{"compound": "monoclinic HfO2", "space_group": "P21/c", "system": "In-S pair (In_Hf–S_O), charge state +3, at the O site coordinated by 4 Hf at 2.14–2.25 Å", "method": "r2SCAN meta-GGA", "remark": "such values missed their lab check, which had only other elements; the frozen core may make Hf's shifts 10 to 20% too large", "initial-state chemical shift of the hafnium 4f binding energy for one atom 3.1 Å from the centre of the defect, referenced to the perfect lattice [eV]": 0.35, "initial-state chemical shift of the hafnium 4f binding energy for one atom 3.3 Å from the centre of the defect, referenced to the perfect lattice [eV]": 0.48, "initial-state chemical shift of the hafnium 4f binding energy for one atom 3.6 Å from the centre of the defect, referenced to the perfect lattice [eV]": 0.53, "initial-state chemical shift of the hafnium 4f binding energy for one atom 4.9 Å from the centre of the defect, referenced to the perfect lattice [eV]": 0.82}
{"compound": "α-Al2O3", "space_group": "R-3c", "system": "interstitial Mo, charge +2, spin 1, about S6 symmetry, nucleus: O with 4 Al at 1.89 to 2.13 Å and 1 Mo at 2.07 Å, 2.07 Å from the atom with the most spin, mean of 6 alike", "method": "HSE06 hybrid DFT", "smallest-magnitude principal value of the ¹⁷O hyperfine tensor [MHz]": 0.32, "principal component of A(¹⁷O) with the second-largest magnitude [MHz]": -4.54, "oxygen-17 hyperfine interaction tensor eigenvalue farthest from zero [MHz]": 4.83, "A_iso^core(¹⁷O) [MHz]": 2.32}